Task: estimate the HSE06 result for the (001) surface of C4H10N2O10Zn (space group No. 15) (outermost layer H, subsurface O and H, from the bulk band edges).
Answer: EA 2.70 eV

Task: estimate the HSE06 result for Mg2GeSe4 (space group No. 121).
Answer: calculated monolayer band gap 3.48 eV

Q: What does r2SCAN give for the (100) surface of Sr3Au4Sn4 (space group No. 71) (outermost layer Sr3Au4Sn4, subsurface Sr3Au4Sn4)?
A: The scalar surface stress ½ Tr f (positive if tensile) is 0.8 N/m.

Q: What does r2SCAN give for the (0001) surface of Y9Al3O2 (space group No. 164) (outermost layer Y3Al, subsurface O)?
A: The surface energy σ is 1.07 J/m^2.

Task: estimate the r2SCAN on a learned potential's paths result for Si diffusion via vacancies in CrB-type ScSi (path: the easiest).
Answer: migration barrier 0.68 eV

Q: What does r2SCAN with HSE06 band edges give for Si on Zn's site in Ag2ZnSiSe4 (space group I-4) (in the growth that favours it most)?
A: The E_form (E_F at midgap) is 1.53 eV.

Task: estimate the r2SCAN with HSE06 band edges result for N substituting for O (N_O) in CaFe2O4-type SrY2O4 (Wyckoff site 4c, atomic coordinates 0.29, 0.25, 0.82) (remark: further charges may be stable).
Answer: triple donor level (3+/2+) above E_v 1.06 eV, triple donor level (3+/2+) below E_c 4.24 eV, transition level (2+/0) above E_v 1.19 eV, transition level (2+/0) below E_c 4.12 eV, acceptor level (0/−) above E_v 2.15 eV and acceptor level (0/−) below E_c 3.15 eV

Task: estimate the r2SCAN+rVV10 with HSE06 band edges result for C substituting for As (C_As) in Ca3In2As4 (space group No. 58) (4g (0.26, 0.57, 0), in the defect's most favourable growth limit).
Answer: E_form (E_F at midgap) 2.76 eV

Q: What does r2SCAN+rVV10 give for Sc2OCl3 (space group C2/m)?
A: The vertical distance between the top and bottom atoms of a layer is 5.12 Å, the centre-to-centre layer separation in the crystal is 7.38 Å and the minimum interlayer atom–atom distance is 3.38 Å.

Q: What does r2SCAN with HSE06 band edges give for a N-on-Al antisite defect (N_Al) in Al5C3N (space group No. 186) (2b site (1/3, 2/3, 0.89), under the growth conditions most favorable for the defect) (remark: further charges may be stable)?
A: The formation energy (charge 0, Fermi level at VBM) is 5.08 eV, the formation energy (charge -1, Fermi level at VBM) is 6.54 eV and the formation energy (charge -2, Fermi level at VBM) is 8.09 eV.

Q: What does r2SCAN give for the (100) surface of Gd2Ir3Al9 (space group Cmcm) (ending in GdIrAl2 over Al)?
A: The scalar surface stress ½ Tr f (positive if tensile) is 1.6 N/m.

Q: What does r2SCAN with HSE06 band edges give for Al substituting for Zn (Al_Zn) in LaZnSbO (space group No. 129)?
A: The donor level (+/0) above E_v is 0.58 eV and the donor level (+/0) below E_c is 0.00 eV.

Q: What does HSE06 give for Li substituting for Ca (Li_Ca) in CaCuSb (space group No. 194)?
A: The acceptor level (0/−) above E_v is 0.00 eV and the acceptor level (0/−) below E_c is 0.29 eV.

Task: estimate the r2SCAN result for the (103) surface of AgCuIn2S4 (space group I-42m) (ending in half a plane of Ag over S, from the bulk band edges).
Answer: ionization energy 5.32 eV

Q: What does r2SCAN+rVV10 give for the (0001) surface of Ba2Pt (space group R-3m) (ending in Ba over Pt)?
A: The E_vac − E_F is 2.62 eV.

Q: What does r2SCAN+rVV10 give for the (001) surface of NbS2F2 (space group No. 2) (outermost layer S, subsurface SF2)?
A: The out-of-plane displacement of outer sulfur atoms (positive away from the slab centre) is 0.02 Å.